| Formula | Symmetry | Case | Method | Result | measured |
|---|---|---|---|---|---|
| delta-ZrH₂ | - | - | r2SCAN | density ρ 5.61 g cm⁻³; energy relative to competing phases 10 meV/atom; cohesion energy 4.08 eV atom⁻¹; DOS at E_F 0.52 per eV per atom | ZrH2 (I4/mmm): density = 5.61 g/cm³ (298 K), cohesive energy = 4.19 eV per atom |
| Si | Pmmn | - | r2SCAN | magnetization M 0.00 μ_B/atom | - |
| monoclinic AgFe₂O₄ | P2/m | - | r2SCAN | magnetization M 1.00 μ_B/atom | - |
| hexagonal NpNi₅ | P6/mmm | - | r2SCAN | density ρ 11.07 g cm⁻³; energy relative to competing phases -21 meV/atom; cohesion energy 4.82 eV atom⁻¹; DOS at E_F 0.86 per eV per atom | - |
| tetragonal ScFe₄P₂ | P4₂/mnm | - | PBE | maximum atomic magnetic moment μ_max 1.24 Bohr magnetons; spontaneous magnetization 0.00 T; absolute value of the spin polarization at E_F 0.0 %; magnetic energy difference ΔE = E_other − E_FM (lowest-energy other order) -3 meV per magnetic atom | - |
| Sr2TaVO6 | P4/mbm | - | r²SCAN+U | average volume per atom 12.4 Å³/atom | - |
| hexagonal RbCdSb | P6₃/mmc | - | r²SCAN+rVV10 | formation energy -0.49 eV atom⁻¹ | - |
| tetragonal NiSi | I4/mcm | treated as non-magnetic | r2SCAN | formation energy -0.20 eV atom⁻¹ | NiSi (Pnma): formation enthalpy = -85.9 kJ/mol |
| tetragonal NaFeAs | P4/nmm | - | r2SCAN | average volume per atom 18.9 Å³/atom | - |
| monoclinic Ho₅Tl₃ | C2/m | treated as non-magnetic | r2SCAN | average volume per atom 28.4 Å³/atom | - |
| cubic Rb₂CaMnF₆ | Fm3̄m | - | r2SCAN | formation energy -3.36 eV atom⁻¹ | - |
| orthorhombic SrThO₃ | Pnma | - | HSE06 | calculated minimum direct band gap 5.49 eV | - |
| tetragonal Ba₂TaCu₃P₄ | P4₂/nnm | - | r2SCAN | average volume per atom 20.6 Å³/atom | - |
| Rb3IrO4 | I4/mmm | - | PBE | average volume per atom 20.9 Å³/atom | - |
| ZrNb2Br6 | P-1 | no spin | r²SCAN+D4 | average volume per atom 26.8 Å³/atom | - |
| trigonal RbCrF₃ | P3₁21 | - | r²SCAN+U | average volume per atom 15.2 Å³/atom | - |